Crystal	Case	Theory	Remark	Result
amorphous In-Zn oxide (In:Zn = 5:1)	Zn atom (bonded to 4 O; 2.59 Å from the defect) at interstitial H (charge -1; as H on metal; nearest metals In at 1.9 Å, In at 2.3 Å, Zn at 2.6 Å, Zn at 2.9 Å and In at 3.2 Å)	DFT (r2SCAN)	such values missed their lab check; a learned potential made the glass; usually not the lowest form at this charge	nuclear quadrupole coupling constant C_Q of ⁶⁷Zn 27.5 MHz; quadrupole asymmetry parameter η 0.89
amorphous InGaZnO4 of low density (5.24 g/cm³)	Zn atom (bonded to 3 O; 2.37 Å from the defect) at an O vacancy (charge +2; the missing O was bonded to 1 In and 3 Zn; nearest metals In at 2.2 Å, Zn at 2.3 Å, Zn at 2.4 Å, Zn at 2.5 Å and Ga at 3.6 Å)	DFT (r2SCAN)	such values missed their lab check; a learned potential made the glass; includes a lasting rearrangement of the glass	nuclear quadrupole coupling constant C_Q of ⁶⁷Zn 52.9 MHz; quadrupole asymmetry parameter η 0.11
amorphous In-Zn oxide (In:Zn = 1:3)	Zn atom (neighbours O at 1.93, 2.04, 2.12 and 2.15 Å; H at 1.77 Å; nearest metal Zn at 2.66 Å; 1.77 Å from the defect) at interstitial H (charge -1; as H on metal; nearest metals Zn at 1.8 Å, Zn at 1.9 Å, In at 2.1 Å, Zn at 2.9 Å and Zn at 3.0 Å)	HSE06 on r2SCAN geometries	such values missed their lab check; a learned potential made the glass; usually not the lowest form at this charge; the sign means little, as η is near 1	nuclear quadrupole coupling constant C_Q of ⁶⁷Zn 7.7 MHz; quadrupole asymmetry parameter η 0.89
amorphous In-Ga-Zn-O (In:Ga:Zn = 1:3:2)	Zn atom (bonded to 4 O; 3.63 Å from the defect) at interstitial H (charge -1; as a hydroxyl; nearest metals Zn at 2.4 Å, In at 2.7 Å, In at 2.8 Å, Ga at 2.8 Å and Ga at 3.0 Å)	HSE06 on r2SCAN geometries	such values missed their lab check; a learned potential made the glass; it may ionize in a larger cell; metals trap two of the electrons, and in HSE06 such forms are almost never as stable as charge +1	nuclear quadrupole coupling constant C_Q of ⁶⁷Zn 18.1 MHz